Crystal, Case, Functional, Electron affinity [eV]
BiI3 (bismuth(III) iodide), ultrathin sheet, LAK, 3.83